Calculated properties

With AM05, we obtain for Ca3GeO5 (P-43m) (on the lattice of Sr3GeO5) (remark: doubtful) a hole effective mass mh* harmonically averaged over directions of 2.432 m_0.